Calculated properties

Q: What does r2SCAN give for a 2D form of Hf$_{3}$S$_{2}$SeTe$_{3}$?
A: The unit-cell edge length a is 6.662 Å and the distance between the outermost atomic planes is 3.309 Å.

Task: estimate the PBEsol+D3(BJ) result for a (10$\bar{1}$0) slab of strontium telluride [P6$_{3}$/mmc, No. 194] (4.0 Å film).
Answer: surface formation energy 0.7 J/m2